PtAg$_{2}$ [No. 164], (10$\bar{1}$1)-oriented surface, 11.4 Å thick layer
functional: BLYP
electron work function: 4.41 eV

YHf2Zr3N6 [C2/m], (100) surface, 6.9 Å film
functional: HISS
electron work function: 2.12 eV

Ta2Sn3Se10 [P-1], neutral Ta vacancy, 30-atom cell
functional: DFT-r2SCAN
average DOS within approximately ±0.4 eV of the Fermi level: 0.275 states/eV per atom

Sc$_{2}$S [No. 186], neutral scandium-site vacancy (VSc) (site 2 of 2), calculated in a cell of 24 atoms
functional: DFT-r2SCAN
average outward movement of the atoms coordinating the defect site: -0.014 angstrom
displacement d$_{max}$ of the most displaced host atom: 0.121 angstrom

Pt$_{2}$SSe$_{2}$Te [No. 4], 2D sheet, layer number N = 1
functional: HSE12+SOC
remark: doubtful
electron affinity (EA): 3.67 eV

CeCoGeH [No. 129], (100)-oriented surface, 9.9 Å thick layer
functional: DFT-HSE06
remark: doubtful: it includes the strain energy of another functional's geometry
surface energy γ: 1.61 J/m2

IrPt$_{2}$S$_{6}$ [No. 12], 2D sheet, layer number N = 1
functional: rVV10
average DOS within approximately ±0.2 eV of the Fermi level: 0.733 states/eV per atom

SrY4Se5 [R-3m], Lu substituting for Y (site 2 of 2), 25% Lu
functional: LDA (VWN)
average DOS within approximately ±0.4 eV of the Fermi level: 0.423 states/eV per atom

Mn4Co3Ni [P4/mmm], (110) surface, 6.0 Å film
functional: DFT-r2SCAN
surface energy γ: 2.34 J/m2

BaLaNO [Pca21], (100) surface, 11.1 Å film
functional: DFT-HSE06
theoretical lowest direct band-gap energy E$_{dir}$: 1.397 eV

KRh$_{2}$P$_{2}$ [No. 139], (101)-oriented surface, 11.1 Å thick layer
functional: PET-OMAD-S (machine-learned potential)
surface energy γ: 1.03 J/m2

Ca$_{5}$N$_{2}$S$_{2}$ [No. 12]
functional: DFT-HSE06
volume: 20.7 A^3/atom

Rh4CuAl3 [Pmmm]
functional: DFT-r2SCAN
average DOS within approximately ±0.4 eV of the Fermi level: 0.387 states/eV per atom

barium silver gold fluoride BaAgAuF12 [Pmm2]
functional: vdW-DF-cx
remark: doubtful: the gap is so narrow that the bands may be inverted
orientationally averaged effective hole mass (harmonic average): 4.525 m₀

Cs2SeTeS [Cc]
functional: DFT-HSE06
volume: 42.4 A^3/atom

MgLa$_{2}$GeO$_{6}$ [No. 148], magnesium-site lead (PbMg), 1 out of 4
functional: DFT-PBEsol
theoretical max. energy gap near E$_{F}$: 2.453 eV
theoretical ε(lowest unoccupied) − ε(highest occupied): 2.453 eV

Sc4ZrRh [C2/m], (110) surface, 6.3 Å film
functional: DFT-r2SCAN
average DOS within approximately ±0.2 eV of the Fermi level: 1.066 states/eV per atom

Ta$_{3}$Mo [No. 51]
functional: r2SCAN+SOC
volume: 17.3 A^3/atom

Ti4P3 [I-43d], neutral P interstitial, 28-atom cell
functional: DFT-HSE06
average DOS within approximately ±0.4 eV of the Fermi level: 0.472 states/eV per atom

InGa$_{3}$AsSb$_{3}$ [No. 8], (010)-oriented surface, 11.0 Å thick layer
functional: DFT-HSE06
average DOS within approximately ±0.2 eV of the Fermi level: 0.356 states/eV per atom

BaPtBi [No. 187], barium-site lanthanum (LaBa), 1 out of 8
functional: r2SCAN+SOC
remark: doubtful: it includes the strain energy of another functional's geometry
substitution energy E$_{sub}$: -0.29 eV

Cs2Ga3 [I4/mmm], (101) surface, 5.8 Å film
functional: DFT-HSE06
theoretical VBM–CBM gap: 0.49 eV

TiTa$_{2}$Ge$_{6}$ [No. 21], (001)-oriented surface, 6.7 Å thick layer
functional: PET-OMAD-S (machine-learned potential)
surface energy γ: 1.87 J/m2

Cu$_{5}$Ge [No. 65]
functional: DFT-PBEsol
formation enthalpy: -0.02 eV per atom

GeSc2Te4 [I-4m2], (100) surface, 8.7 Å film
functional: DFT-r2SCAN
electron affinity (EA): 4.13 eV

MgAuP [P3m1], (11-20) surface, 4.1 Å film
functional: DFT-r2SCAN
remark: doubtful: it includes the strain energy of another functional's geometry
surface energy γ: 0.58 J/m2

As$_{2}$SSe$_{2}$ [No. 166]
functional: TM
remark: doubtful: it includes the strain energy of another functional's geometry
formation enthalpy: -0.13 eV per atom

CaZnSbH [No. 166], (11$\bar{2}$0)-oriented surface, 4.3 Å thick layer
functional: optB88-vdW
remark: doubtful: it includes the strain energy of another functional's geometry
surface energy γ: 0.59 J/m2

CdHg$_{3}$ZnTe$_{5}$ [No. 8], neutral tellurium-site vacancy (VTe) (site 2 of 5), relative to the pure elements, supercell of 30 atoms
functional: DFT-HSE06
remark: doubtful: it includes the strain energy of another functional's geometry
formation energy: 1.61 eV

Sc$_{2}$HfRu$_{3}$ [No. 123], neutral hydrogen in an interstitial position (H$_{i}$), relative to the pure elements, supercell of 24 atoms
functional: DFT-HSE06
remark: doubtful: it includes the strain energy of another functional's geometry
formation energy: -0.96 eV

PtCuAl [No. 164], platinum-site nickel (NiPt), 1 out of 12
functional: DFT-HSE06
substitution energy E$_{sub}$: 1.18 eV

Cs$_{2}$Ga$_{2}$As$_{2}$O [No. 12], (110)-oriented surface, 11.4 Å thick layer
functional: HISS+SOC
electron affinity (EA): 1.28 eV